DFT results

Formula & Symmetry & Method & Remark & Formation energy referenced to the P-6m2 phases of MgNi6As4 and MgNi6P4 [meV/atom] \\
\hline
MgNi6AsP3 & Amm2 & DFT-LDA & doubtful: it includes the strain energy of another functional's geometry & -6.984 \\